B13O2 (R-3m): calculated and measured properties

Lattice constant a. Calculations give 5.463 Å with r²SCAN. Measurements give 5.37 Å.

Lattice constant c. Calculations give 12.85 Å with r²SCAN. Measurements give 12.31 Å (B4C type, rhombohedral, hexagonal axes; originally described as B7O).